a-InGaZnO4, Ga atom (bonded to 4 O; 2.92 Å from the defect) at an O vacancy (charge +2; the missing O was bonded to 2 In and 1 Ga; nearest metals In at 2.3 Å, Ga at 2.9 Å, In at 3.0 Å, Ga at 3.7 Å and Ga at 3.8 Å) | LAK on r2SCAN geometries (remark: such values missed their lab check; a learned potential made the glass) | ⁷¹Ga C_Q 19.1 MHz
amorphous HfO2 surface with an OH density of 6.7 nm⁻², reaction [C4H10O3Si]H* + HfCp(NMe2)3 → [C4H10O3Si]Hf(C5H5)(NMe2)2* + HNMe2 (HfCp(NMe2)3 = (cyclopentadienyl)tris(dimethylamido)hafnium) at a full inhibitor layer of butyltrihydroxysilane (bound by Si(nBu)(OH)3 + OH* → SiC4H11O3* + H2O; 4.2 per nm²), surface cell area 1.19 nm² | rev-vdW-DF2//r2SCAN+rVV10 (remark: not checked against measurements; from a constrained structure, not a true saddle; one patch of a glass that a learned potential made; the reference layer relaxed to a lower form) | TS energy relative to separated reactants 0.02 eV | E_TS − E_IS, with the adsorbed state as initial state (IS) 0.68 eV
monoclinic AuAl intermetallic (P2_1/m), complex of one Al atom on an Au site and one Au vacancy, lattice parameter β = 92 deg | r²SCAN (remark: this method missed its lab check on diffusion in compounds; a lower path may exist; the path runs obliquely to this direction) | energy barrier for defect migration across (100) 1.34 eV | diffusion activation energy Q (formation plus migration) across (100), stoichiometric, 300 °C 2.79 eV | hopping barrier taken from the lowest metastable minimum on its path, across (100) 1.30 eV | energy barrier for defect migration across (001) 1.34 eV | diffusion activation energy Q (formation plus migration) across (001), stoichiometric, 300 °C 2.79 eV | hopping barrier taken from the lowest metastable minimum on its path, across (001) 1.30 eV
trigonal Ni2Al3 intermetallic (P-3m1), C at a vacancy trap on the Al sublattice, lowest-energy Al site, C coordinated by 4 Ni and 1 Al, vacancy formation energy included, C from CH4 releasing H2, Al referenced to the pure element | RPBE on rescaled r2SCAN geometries (remark: not checked against measurements) | solution energy E_sol excluding zero-point energy 5.68 eV | impurity solution energy after r2SCAN zero-point correction 5.08 eV
dried amorphous SiO2, with strained, exposed Si and 1.4 free OH per nm², O atom (bonded to H and C, and to Si of the surface) of intact adsorbed iPrOH, coverage 0.69 per nm² | r2SCAN on r2SCAN+rVV10 geometries (remark: one small patch, and a learned potential made the glass; the surface is metastable, as it has a lower form; at best metastable, as a reacted form is lower) | Bader charge on O in the ground state -1.26 e | Bader charge of O with the core hole (hole charge included) -0.84 e | core-hole-induced increase in the adsorbate's Bader electron count (overestimates CT) 0.14
tetragonal BaTiO3(001) thin film (space group P4mm) with platinum (001) top and bottom electrodes shorted together, 17 cation planes thick, ending in BaO, at -3% biaxial strain, fcc Pt strained to fit the film, single domain | r2SCAN+rVV10 (remark: not checked against measurements; an interface reacted) | electric field across the film thickness (negative when opposing the polarisation) 0.9 MV/cm
dissociative ionization of gaseous FeBr2(CO)2 into FeBr(CO)2 + Br⁺ + 2 e⁻ by electron impact | r2SCAN-D4//ωB97X-D3(BJ) (remark: not checked against measurements; a ground state's spin is unsure) | thermochemical onset at 0 K 14.38 eV
gas-phase reaction TiBr4 + NH3 → TiBr3(NH2) + HBr | ωB97M-V//PBE0-D3(BJ) (remark: not checked against measurements; the barrier from the reactants' complex may be much higher) | one-step barrier height in enthalpy at 298 K with respect to the free reactants 80.0 kJ mol⁻¹ | apparent Gibbs free energy barrier of the single step at 298 K and 1 bar, relative to infinitely separated reactants 119 kJ mol⁻¹ | apparent Gibbs free energy barrier of the single step at 500 K and 1 bar, relative to infinitely separated reactants 146 kJ mol⁻¹ | apparent Gibbs free energy barrier of the single step at 700 K and 1 bar, relative to infinitely separated reactants 173 kJ mol⁻¹